Calculated properties

Ga2Co3Mn (Cmmm, No. 65)
functional: r2SCAN meta-GGA
compression modulus: 169 GPa

Pt2LaSr3 (C2/m, No. 12)
functional: r2SCAN meta-GGA
compression modulus: 28 GPa